1. Sn$_3$S$_2$Se in Immm, fixed Pb$_3$S$_2$Se cell: PET-MAD-S 1.6 (machine-learned potential) lowest optical phonon at the zone centre (negative if imaginary) -135.8 cm⁻¹
2. TiO$_3$ in Cmcm: rVV10 lowest optical phonon at the zone centre (negative if imaginary) 137.0 cm⁻¹
3. LaSc$_3$S$_4$ in Pm-3m, biaxially strained by -1.5% in the (001) plane: HSE12 lowest optical phonon at the zone centre (negative if imaginary) 92.30 cm⁻¹
4. CuAgHgSnSe$_2$Te$_2$ in C2, under biaxial strain of +1.6% in the (010) plane, other dimensions fixed: PET-OMat-S (machine-learned potential) lowest optical phonon at the zone centre (negative if imaginary) 27.30 cm⁻¹
5. Mg$_2$ZnCu$_2$O$_5$ in Imm2: MACE-MPA-0 (machine-learned potential) lowest optical phonon at the zone centre (negative if imaginary) 62.75 cm⁻¹
6. NaGaSTe in P-3m1, fixed InGaSTe cell: rVV10 lowest optical phonon at the zone centre (negative if imaginary) -32.71 cm⁻¹
7. RhCu$_2$Al in I4/mmm: DFT (PBEsol) lowest optical phonon at the zone centre (negative if imaginary) 159.5 cm⁻¹
8. As$_2$Se$_3$ in P-3m1: MACE-MPA-0+D3(BJ) (machine-learned potential) lowest optical phonon at the zone centre (negative if imaginary) 70.53 cm⁻¹
9. ZrAuZn$_4$ in P6/mmm: DFT (PBEsol) lowest optical phonon at the zone centre (negative if imaginary) 67.69 cm⁻¹
10. BeTe in P-3m1: SevenNet-l3i5+D3(BJ) (machine-learned potential) lowest optical phonon at the zone centre (negative if imaginary) 27.86 cm⁻¹
11. BCl$_3$ in P6$_3$/m, at a pressure of 1 GPa: PET-OMat-S+D3(BJ) (machine-learned potential) lowest optical phonon at the zone centre (negative if imaginary) 41.41 cm⁻¹
12. BaCaCu in I4mm: DFT (PBEsol) lowest optical phonon at the zone centre (negative if imaginary) 69.47 cm⁻¹, resistivity from phonons at 300 K (in the basal plane) 43.33 μΩ cm, resistivity from phonons at 300 K (along c) 44.74 μΩ cm, electron-phonon coupling constant λ 0.454, electrons' mean free path at 300 K 4.262 nm
13. AgSbS in C2/m: PET-MAD-S 1.6+D3(BJ) (machine-learned potential) lowest optical phonon at the zone centre (negative if imaginary) 29.83 cm⁻¹
14. CaZr2TeO8 in Cmmm, -1.5% biaxial strain in the (001) plane: HSEsol lowest optical phonon at the zone centre (negative if imaginary) 77.10 cm⁻¹
15. Nb$_3$Ru in Fm-3m: MACE-MPA-0 (machine-learned potential) lowest optical phonon at the zone centre (negative if imaginary) 186.6 cm⁻¹
16. CdPbF$_6$ in R-3: DFT (PBEsol) lowest optical phonon at the zone centre (negative if imaginary) 92.36 cm⁻¹, mean electronic relative permittivity 2.713, long-wavelength refractive index (mean over directions) 1.647, birefringence (extraordinary less ordinary index) 0.033